At the LDA level, a (11-20)-oriented ScAgTe<sub>2</sub> surface [No. 160] (6.3 Å thick film) shows a calculated electronic band gap of 0.85 eV.
At the WC level, ZrAuGa [No. 62] shows a calculated electronic band gap of 0.00 eV.